Simulation summary

MS0 gives NbSn2 (Fddd) a D(E) averaged from about 0.4 eV below to about 0.4 eV above E_F of 0.507 states/eV per atom.
HISS predicts that Co2ZnGa (I4/mmm) has a D(E) averaged from about 0.4 eV below to about 0.4 eV above E_F of 0.189 states/eV per atom and a max. atomic spin moment m_s of 1.749 Bohr magnetons.
vdW-DF-C09 gives HfScCu2Si2 (P2_1/m) (+2.4% biaxial strain in the (100) plane) a D(E) averaged from about 0.4 eV below to about 0.4 eV above E_F of 0.450 states/eV per atom.
PBEsol gives Sn (tin) (Cmcm) a D(E) averaged from about 0.4 eV below to about 0.4 eV above E_F of 0.485 states/eV per atom.